Computed values

crystal  space group  case  method  remark  E_f [eV]
ordered Hf₀.₅Zr₀.₅Ga  C2, monoclinic  neutral vacancy on the Ga sublattice (next to 2 Ga, 5 Hf and 2 Zr), 32-atom supercell, referenced to the pure elements  DFT (LDA)  doubtful: it includes the strain energy of another functional's geometry  3.5